Computed values

zinc blende ZnO with Li on 4.17% of the cation sites and compensating vacancies on 2.08% of the O sites, stress-free, one quasi-random Zn46Li2O47 cell by r²SCAN+rVV10 => unit-cell volume per cation site 23.43 Å³
amorphous In-Ga-Zn oxide (In:Ga:Zn = 4:1:1), O atom (neighbours Ga at 1.83 Å (which has 4 O), In at 2.06 Å (5 O), In at 2.11 Å (5 O); 2.66 Å from the defect) at an O vacancy (charge +2; the missing O was bonded to 2 In and 1 Ga; nearest metals In at 2.3 Å, Ga at 2.6 Å, In at 2.8 Å, Zn at 3.0 Å and In at 3.8 Å) by r²SCAN with a full core hole (remark: such values missed their lab check; a learned potential made the glass) => O K-edge XAS onset shift vs. the same atom in the defect-free structure -0.14 eV, defect-induced shift of the same atom's O K-edge absorption centroid -0.18 eV
In-Ga-Zn oxide (amorphous, 3:2:1 metal atomic ratio), In atom (bonded to 6 O; 3.13 Å from the defect) at an O vacancy holding two H (charge 0; as two H on metals; the missing O was bonded to 1 In and 2 Ga; nearest metals Ga at 2.1 Å, In at 2.1 Å, Ga at 2.4 Å, Ga at 3.2 Å and In at 3.7 Å) by DFT-r2SCAN (remark: such values missed their lab check, which had only other elements; a learned potential made the glass; the sign means little, as η is near 1) => ¹¹⁵In nuclear quadrupole coupling constant (C_Q) 180 MHz, asymmetry parameter η of the electric field gradient tensor 0.90
H2 adsorbed on bare monoclinic HfO2(001), coverage 0.95 per nm², intact by r²SCAN+rVV10 (remark: the surface is metastable, as it has a lower form) => Q_Bader(adsorbate), net 0.01 e, adsorption-induced vacuum level shift -0.16 eV
Si(OH)₃-NH₂ + HF reaction in water (Si–N bond breaking, silicon nitride cluster model), 2 additional explicit water molecules, 1 M etchant, associative mechanism by r²SCAN-D4/SMD//B3LYP-D4 (remark: this method missed its lab check) => ΔG of the reactant complex vs. separated reactants (25 °C) -11.8 kJ/mol, ΔG of TS1 for Si-F bond formation at 25 °C with respect to the separate reactants 6.1 kJ/mol, ΔG(INT) vs. separated reactants (adduct, 25 °C) -52.6 kJ/mol, ΔG‡(TS2) with respect to the separated reactants for Si–N bond scission at 25 °C -29.4 kJ/mol, ΔGPC relative to isolated reactants (T = 25 °C) -65.9 kJ/mol
α-quartz SiO2 (P3221), Al on Si's site next to interstitial F, in its lowest form at each charge by DD-r²SCAN (remark: the pair may not be bound; not checked against measurements) => trace of the relaxation volume tensor for q = -2, EF at the VBM 38.5 Å³, relaxation volume of the defect with charge -2, electron chemical potential at the CBM -2.8 Å³, dE_f/dε_∥ ((001) biaxial strain, tension positive, charge state -2, EF = E_VBM) -161 meV/%, lowest slope of formation energy vs. tensile strain among defect orientations, uniaxial stress along [100], charge -2, Fermi level at the valence band maximum -102 meV/%, upper limit over orientations of the formation energy vs. tensile strain slope, uniaxial stress along [100], charge -2, Fermi energy at the valence band edge -42 meV/%
alpha-aluminum oxide (R-3c, no. 167), Cr atom occupying an Al lattice site, charge -2, spin 5/2, about C3 symmetry, nucleus: Cr with 3 O at 2.01 Å, part of the defect and with the most spin by DD-PBE0 on HSE06 geometries => Voronoi spin population of the atom 4.393 electrons
Al(iPr-amd)Cl adsorbed on Al/Cu-terminated θ-CuAl2(101), iPr-amd: N,N'-diisopropylacetamidinate by optB88-vdW//rev-vdW-DF2 (remark: the same calculation in rev-vdW-DF2 missed its lab check) => ΔEf (vs. Al(s), CH₄(g), NH₃(g), HCl(g), H₂(g)) 2.78 eV
HfO₂(-111) (monoclinic, fluorinated surface, 18.3 F/nm²), reaction Hf* + PEt3(g) → Hf(PEt3)* at a top Hf atom (originally bonded to 6 F; already out on the surface, 6.3 Å from its lattice site), rebuilt surface structure, A_cell = 1.31 nm² by HSE06-D3(BJ)//r²SCAN+rVV10 (remark: not checked against measurements; the surface has many rebuilt forms, and lower ones may exist; the surface is metastable, as it has a lower form) => reaction energy for uptake of the ligand -2.09 eV
RuAl (ruthenium aluminide) (Pm-3m, no. 221), tungsten atoms randomly occupying aluminum lattice sites, 12% of Al sites, equivalent to 6.1 per 100 total lattice sites by DFT-PBEsol => typical W–W NN distance 3.85 Å, typical nearest-neighbor distance from W to Al 2.96 Å, typical nearest-neighbor distance from W to Ru 2.54 Å, typical Al–Al NN distance 2.96 Å, typical nearest-neighbor distance from Al to Ru 2.57 Å, typical Ru–Ru NN distance 2.97 Å
B3 aluminum arsenide, C atom occupying an As lattice site adjacent to a Si atom occupying an Al lattice site, charge 0, C3v symmetry, local vibrational mode: the 4th highest of 5 found about its light atoms, 2-fold degenerate, in a phonon gap by DFT-r2SCAN (remark: further local modes may be missing) => fraction of the mode's kinetic energy on a nearby As atom (smaller contribution of 2 such atoms) 0.03
a-InGaZnO₄ (6.9 OH/nm²), band of the O-H stretch of hydrogen-bonded OH bonded to Ga and In (one mode per cell) at the reacting site before the step O-ZrCl3* + H2O → O-ZrCl2(OH)* + HCl (earlier: ZrCl4 binds at O-H and loses Cl as HCl), 1.2 nm² supercell by rev-vdW-DF2 (remark: one small patch, and a learned potential made the glass; other bonds also changed, which the equation doesn't show) => avg. bond length (stretching bonds) 0.996 Å
GaAs (F-43m), Se on As's site at the Ga core of the Lomer edge dislocation, Burgers vector 1/2⟨110⟩, line along ⟨110⟩, glide plane (001), core structure: 5/7 ring, one defect per 16.0 Å of line by dielectric-dependent r²SCAN hybrid on r²SCAN geometries (remark: the same calculation in r2SCAN missed its lab check in Si; includes the potential of a charged line, which depends on the cell; the crystal between the cell's cores is strongly sheared) => segregation energy to the dislocation for charge state +1, sign chosen so that positive means attraction 0.86 eV
ZrN (Fm-3m), randomly placed Ta atoms on Zr sites, 12.0 per 100 lattice sites, or 24% of the Zr sites by LDA on PBEsol geometries => DOS at EF 0.35 states/(eV atom)
(111) SrF₂ surface, reaction Sr* + 2 F* + 2 Hacnac(g) → Sr vacancy + Sr(acnac)2(g) + 2 HF(g) (acnac = 4-iminopent-2-en-2-olate) at a top Sr atom (originally bonded to 7 F), surface unit cell of 1.29 nm² by ωB97M-V//r²SCAN+rVV10 (remark: r2SCAN+rVV10 missed its lab check on which materials etch) => overall reaction energy per removed atom 6.69 eV
reaction Pt(CH2)(CH3)(cod)* → Pt(CH3)(cod)* + CH2* on Pt(111), cod: 1,5-cyclooctadiene by harmonic transition-state theory on rev-vdW-DF2 (remark: this method missed its lab check on barriers; an adsorbate's ring lies on the surface, and has nearly left its metal) => log10 of the forward rate constant in s⁻¹ at 200 °C 9.4, log10 of the forward rate constant in s⁻¹ at 300 °C 10.2, log10 of the forward rate constant in s⁻¹ at 400 °C 10.7
clean Ru(0001) surface, Si atom (bonded to 2 H and 2 N) of intact adsorbed SiH2(NHtBu)2, coverage 0.63 × 10¹⁴ cm⁻² by r²SCAN ΔSCF on r²SCAN+rVV10 geometries (remark: its lab check passed, but had no case like this; at best metastable, as a reacted form is lower) => Si 2p3/2 core-level binding energy relative to EF (calibrated against one experimental peak) 100.96 eV
S₃SeZn₄ (P-43m, no. 215), F atom occupying a Se lattice site, ordered alloy, under the most favorable growth conditions for the defect, Δμ_F = -3.9 eV and Δμ_Se = -1.7 eV relative to the elemental phases by r²SCAN with HSE06 band edges (remark: not checked against measurements) => formation energy in the +1 charge state with the Fermi level at the valence band maximum -0.48 eV, formation energy in the -1 charge state with the Fermi level at the valence band maximum 4.19 eV, formation energy for EF in the middle of the band gap 1.04 eV
N₆Ta₅ (P6₃/mcm, no. 193), interstitial C, C kicks out one N and occupies its site, CH₄ and H₂ partial pressures of 1 bar each, neglecting compound formation by PBEsol on rescaled r²SCAN geometries (remark: not checked against measurements; the real crystal is probably full of vacancies, unlike this ideal one) => base-10 logarithm of the solid solubility of carbon at 100 °C in atoms per matrix atom -60.8, base-10 logarithm of the solid solubility of carbon at 400 °C in atoms per matrix atom -31.6, base-10 logarithm of the solid solubility of carbon at 800 °C in atoms per matrix atom -17.8
Si(100)-2×1 surface saturated with H–Si–Si–OH dimers, all oriented the same way within a row, N atom (in a molecule with no bond to the surface; bonded to 2 C; accepting an H bond from O) of intact adsorbed imidazole, coverage 0.85 × 10¹⁴ cm⁻² by HSE06 ΔSCF on r²SCAN+rVV10 geometries (remark: the surface is metastable, as it has a lower form) => EB(N 1s) (adsorbate-free surface E_vac = 0, calibrated to one experimental line) 404.24 eV
the reaction IrH(PF3)4* → Ir(PF3)4* + H* on Ir(111) precovered with 3.7 N per nm², 1.61 nm² cell by optB88-vdW//rev-vdW-DF2 (remark: the same calculation in rev-vdW-DF2 missed its lab check on clean surfaces' barriers; an adsorbed state may be short-lived; the barrier may be too low, as DFT didn't follow the whole path) => ETS − EIS, with the adsorbed reactant as initial state 0.51 eV, ETS − E(separately adsorbed products) 1.04 eV
amorphous In-Zn-O with In:Zn = 5:1, Zn atom (bonded to 4 O; to 5 O without the defect; 3.16 Å from the defect) at an O vacancy holding one H (charge -1; as H on metal; the missing O was bonded to 4 In; nearest metals In at 2.0 Å, In at 2.2 Å, In at 2.3 Å, In at 2.4 Å and Zn at 3.3 Å) by DFT-r2SCAN (remark: not checked against measurements; a learned potential made the glass; it may ionize in a larger cell; metals trap two of the electrons, and in HSE06 such forms are almost never as stable as charge +1; without the cell's charged background, about 0.2 eV higher per unit of positive charge; with the core hole its sign may differ) => initial-state contribution to the Zn 1s binding energy shift from the average over Zn atoms in the defect-free film 0.29 eV, Zn 1s BE shift (initial state only, same atom, defective minus pristine) 0.04 eV
elementary step NH₃* → NH₂* + H* on (CH₃)₃CN-covered Mo(321) with 3.0 preadsorbed (CH₃)₃CN per nm², 1.67 nm² surface supercell by r²SCAN+rVV10//rev-vdW-DF2 (remark: the same calculation in rev-vdW-DF2 missed its lab check on clean surfaces' barriers; the layer has a lower arrangement that the search missed; counts from the reactant's rearranged layer; the top may be too high, as its layer is in a higher form than the reactant's; the search may have missed a lower arrangement of the layer; the clean surface's cell may differ in width) => change in apparent activation energy relative to the clean surface, both measured from the gas phase 0.27 eV
hexagonal lanthana (P-3m1, no. 164), N atom occupying an O lattice site adjacent to a Si atom occupying a La lattice site, charge +1, spin 1/2, on the O site with 6 La at a mean 2.73 Å, about Cs symmetry, nucleus: O with 1 Si at 1.65 Å and 3 La at 2.67 to 2.82 Å, 3.15 Å from the atom with the most spin, mean of 2 alike by DFT-HSE06 (remark: this charge is never the stable one) => oxygen-17 hyperfine interaction tensor eigenvalue closest to zero -2.07 MHz, oxygen-17 hyperfine interaction tensor eigenvalue with the middle absolute value -2.19 MHz, principal component of A(¹⁷O) with the largest absolute value -9.62 MHz, A_iso^core(¹⁷O) 1.85 MHz